PET-OMat-S (machine-learned potential) gives Hg₃Zn₃S₄Te₂ (Cm, monoclinic) a bulk elastic modulus of 48 GPa.

PET-MAD-S 1.6 (machine-learned potential) predicts that Ba2SrY (Pmmm) has a bulk elastic modulus of 14 GPa.

GGA-PBEsol gives Ti₂NiAg (P4/mmm, tetragonal) a bulk elastic modulus of 142 GPa.

GGA-PBEsol gives Ta₅Rh (P4/mmm, tetragonal) a bulk elastic modulus of 225 GPa.

PET-OMat-S (machine-learned potential) gives CaLaInSn (F-43m) a bulk elastic modulus of 43 GPa.

PET-OMat-S (machine-learned potential) predicts that TaZr2Ge6 (C222) has a bulk elastic modulus of 122 GPa.

HSE06 predicts that MoCuNi₂ (I4̄m2, tetragonal) has a bulk elastic modulus of 227 GPa.

PET-OMat-S (machine-learned potential) predicts that TiV₂TaSi₄ (Pmm2, orthorhombic) has a bulk elastic modulus of 159 GPa.

MACE-MPA-0 (machine-learned potential) predicts that CsLuO2 (P63/mmc) has a bulk elastic modulus of 89 GPa.

GGA-PBEsol gives Zr2Ti2PbSb (I4mm) a bulk elastic modulus of 119 GPa.

SevenNet-l3i5 (machine-learned potential) predicts that V₂Pt₃Zn (P4/mmm, tetragonal) has a bulk elastic modulus of 209 GPa.